{"compound": "a-Ti0.7Ta0.3O1.56N0.39/GaN interface", "method": "r2SCAN with hybrid band edges", "remark": "a learned potential made the glass; this method failed a lab check: barrier for electrons", "conduction-band offset ΔEc (Ti0.7Ta0.3O1.56N0.39 relative to GaN) [eV]": 0.452}
{"compound": "HfGe/AlN(0001) stack", "method": "r2SCAN", "specific interfacial energy [J m-2]": 2.15}
{"compound": "film of cubic Li2Te(111) on InSe(0001) [P6_3/mmc]", "method": "r2SCAN+rVV10 with HSE06 band edges", "valence band offset Ev(Li2Te) − Ev(InSe) [eV]": 0.84, "conduction band offset Ec(Li2Te) − Ec(InSe) [eV]": 2.64}
{"compound": "a-ZrO2 covered by Pt3Nb", "method": "r2SCAN with HSE06 band edges", "remark": "a learned potential made the glass; doubtful", "p-type SBH [eV]": 3.264}
{"compound": "P63/mmc InSe(0001) on P-3m1 CaI2(0001)", "method": "r2SCAN+rVV10 with HSE06 band edges", "valence band offset Ev(InSe) − Ev(CaI2) [eV]": 1.29, "conduction band offset Ec(InSe) − Ec(CaI2) [eV]": -1.86}
{"compound": "Ni(001)/β-silicon nitride-type Si3N4(10−10) interface", "method": "r2SCAN+rVV10 with HSE06 band edges", "n-type SBH [eV]": 3.68}
{"compound": "Fm-3m ZrN(100) on I41/amd HfSiO4(110)", "method": "r2SCAN+rVV10", "shortest nearest-neighbor distance across the interface [angstrom]": 2.21, "interface dipole barrier [eV]": -1.87}
{"compound": "Zn0.6875Mg0.3125O/Mg0.375Cd0.125Zn0.5O heterostructure, strained to Mg0.0625Zn0.9375O (0001)", "method": "HSE06 + SOC", "remark": "this method failed a lab check: barrier for holes", "valence band offset Ev(Mg0.3125Zn0.6875O) − Ev(Mg0.375Cd0.125Zn0.5O) [eV]": 0.077}
{"compound": "cubic HfO2(110) on top of cubic InP(110)", "method": "r2SCAN+rVV10", "work of separation [J m-2]": 0.88, "shortest nearest-neighbor distance across the interface [angstrom]": 2.03, "interface dipole barrier [eV]": -1.86}
{"compound": "cubic LuRh2(100) on top of orthorhombic IrGe(001)", "method": "r2SCAN+rVV10", "work of separation [J m-2]": 3.40, "shortest nearest-neighbor distance across the interface [angstrom]": 2.34, "contact potential difference Φ(LuRh2) − Φ(IrGe) [eV]": -1.34}
{"compound": "V2H/Si(001) stack", "method": "r2SCAN with HSE06 band edges", "remark": "this method failed its lab check", "n-type SBH [eV]": 0.41, "p-type SBH [eV]": 0.71}
{"compound": "Yb3Si5/AlAs(001) stack", "method": "r2SCAN with HSE06 band edges", "remark": "this method failed a lab check: a barrier's change between two contacts on one III–V crystal; this method failed a lab check: a barrier's change between two nitrides or other such compounds on Si or Ge", "n-type SBH [eV]": 0.24, "p-type SBH [eV]": 1.75}
{"compound": "cubic Mo3Ge(100) on top of cubic NbN(100)", "method": "r2SCAN+rVV10", "work of separation [J m-2]": 2.95, "shortest nearest-neighbor distance across the interface [angstrom]": 2.15, "contact potential difference Φ(Mo3Ge) − Φ(NbN) [eV]": 1.07}
{"compound": "hexagonal NbAu2(10-10) on top of cubic ZrMo2(111)", "method": "r2SCAN+rVV10", "work of separation [J m-2]": 5.52, "shortest nearest-neighbor distance across the interface [angstrom]": 2.34, "contact potential difference Φ(NbAu2) − Φ(ZrMo2) [eV]": -0.57}
{"compound": "HfSi/Si(111) stack", "method": "r2SCAN with HSE06 band edges", "remark": "this method failed its lab check", "n-type SBH [eV]": 0.19, "p-type SBH [eV]": 0.93, "lab value": "HfSi on Si: Schottky barrier for electrons 0.53 eV"}
{"compound": "Pa-3 MgSe2(100) on Fm-3m MnO(100)", "method": "r2SCAN+rVV10", "work of separation [J m-2]": 0.58, "shortest nearest-neighbor distance across the interface [angstrom]": 2.79, "interface dipole barrier [eV]": 0.23}